AlB3P4 in Cm, -0.8% biaxial strain in the (010) plane
functional: DFT-r2SCAN
calculated smallest direct gap: 1.062 eV

zinc indium gallium oxide Zn4InGaO7 in P63/mmc, hexagonal, -3.6% isotropic strain within the (11-20) plane
functional: DFT-r2SCAN
volume: 11.4 Å³ per atom